DFT results

formula, space group, method, result, measured
Al3Co5Ti2, R-3m, r2SCAN, density ρ 6.46 g/cm³; energy relative to the most stable decomposition products 13 meV/atom; E_coh 4.96 eV per atom; electronic DOS g(EF) 0.25 per eV per atom, -
BaMoO4, Pna21, r²SCAN+U, density ρ 4.84 g/cm³; energy relative to the most stable decomposition products 38 meV/atom, BaMoO4 (I41/a): density 4.975 g/cm³ (298 K)
Ir3CoLu4, Im-3m, r2SCAN, density ρ 15.07 g/cm³; energy relative to the most stable decomposition products 0 meV/atom; E_coh 6.27 eV per atom; electronic DOS g(EF) 0.22 per eV per atom, -
Ti9K4Sb6Te6, R-3m, r²SCAN+rVV10, density ρ 5.13 g/cm³; energy relative to the most stable decomposition products 80 meV/atom; E_coh 3.95 eV per atom; electronic DOS g(EF) 0.29 per eV per atom, -